First-principles data

Zn3STe2 (P3m1, #156), +0.5% uniaxial deformation along [1-100] by GLLB-SC → orientationally averaged effective hole mass (harmonic average) 0.307 m_e
YLiI4 (C2/m, #12) by rev-vdW-DF2 → orientationally averaged effective hole mass (harmonic average) 1.537 m_e, ΔE relative to the P2/m configuration 37.34 meV per atom
Cu2KRb3As2 (Pm, #6) by AM05 (remark: doubtful) → orientationally averaged effective hole mass (harmonic average) 1.955 m_e
C6H5FN2 (P-1, #2) by HSE06+D3(BJ) (remark: doubtful) → orientationally averaged effective hole mass (harmonic average) 3.933 m_e
Zn3Mg2S5 (Imm2, #44), -0.5% uniaxial deformation along [010] by r²SCAN → orientationally averaged effective hole mass (harmonic average) 0.533 m_e, elastic strain energy 0.140 meV per atom, σ (uniaxial, tension positive) -0.373 GPa
C8H10P2 (P21/c, #14) by rVV10 (remark: doubtful) → orientationally averaged effective hole mass (harmonic average) 3.431 m_e
BeO (P42/mnm), -2% uniaxial strain along [100] by r²SCAN-L → orientationally averaged effective hole mass (harmonic average) 1.377 m_e, elastic strain energy 2.700 meV per atom, σ (uniaxial, tension positive) -5.540 GPa
Zn3GeS4 (Pmm2, #25) by r²SCAN+rVV10 → orientationally averaged effective hole mass (harmonic average) 0.774 m_e
C4H10N2O2 (Pnma, #62), (100)-plane biaxial strain: -0.8% by r²SCAN+D3(BJ) → orientationally averaged effective hole mass (harmonic average) 3.219 m_e
AlBNP (C2/m, #12), at 5 GPa by MN15-L → orientationally averaged effective hole mass (harmonic average) 0.647 m_e
Ca2MnS3 (C2/m), at 6 GPa by GGA-PBEsol (remark: doubtful) → orientationally averaged effective hole mass (harmonic average) 0.905 m_e
Si3P4 (P-43m, #215), same cell size and shape as Si3As4 by GGA-PBEsol (remark: doubtful) → orientationally averaged effective hole mass (harmonic average) 0.406 m_e
CSe2 (P42/mnm, #136), at 6 GPa by rev-vdW-DF2 (remark: doubtful) → orientationally averaged effective hole mass (harmonic average) 0.416 m_e
guanajuatite (Bi2Se3), +1.5% strain along the [010] axis, no transverse cell relaxation by GGA-PBEsol (remark: doubtful) → orientationally averaged effective hole mass (harmonic average) 0.323 m_e; vs measured: unstrained Bi2Se3 (R-3m): hole mass = 0.125 m_e
Ge2TeS3 (C2, #5), +1% uniaxial deformation along [010] by AM05 (remark: doubtful) → orientationally averaged effective hole mass (harmonic average) 1.445 m_e
Ba2LaTaO6 (C2/m), -0.5% uniaxial strain along [100] by r²SCAN (remark: doubtful) → orientationally averaged effective hole mass (harmonic average) 1.619 m_e